rev-vdW-DF2 run on N2H4(ads) → NH2NH(ads) + H(ads) on acetylacetonate-covered Ru(0001) (1.9 ligands/nm²), 1.59 nm² cell, acac: acetylacetonate (remark: this method missed its lab check on clean surfaces' barriers; the barrier may be far too high, as the path may not begin at the reactant's lowest pose) finished: reaction barrier measured from the adsorbed reactant = 1.44 eV, reverse reaction barrier with respect to separately adsorbed products = 1.41 eV
rev-vdW-DF2 run on the reaction cyclo[CH2CH2CH2CH2CH2CH]* → cyclo[CH2CH2CH2CH2CHCH]* + H* on Mo(321) (remark: this method missed its lab check) finished: reaction barrier measured from the adsorbed reactant = 0.17 eV